{"formula": "Li9BiSb2", "sg": "Immm", "case": "(001)-plane biaxial strain: +1.5%", "xc": "GLLB-SC", "computed band gap [eV]": 1.39}
{"formula": "Mg4Be3S6Se", "sg": "R3m", "xc": "GGA-PBEsol", "volume [Å³ per atom]": 19.2}
{"formula": "ordered BaSrSi0.5Ge0.5S4", "sg": "Pm", "xc": "ωB97X", "computed smallest direct gap [eV]": 8.643}
{"formula": "ZrNb2Mn", "sg": "P4/mmm", "case": "+3% [110] uniaxial strain", "xc": "WC", "density of states within about 0.2 eV of the Fermi level [states/eV per atom]": 0.971, "mean Fermi velocity [10⁵ m/s]": 3.507}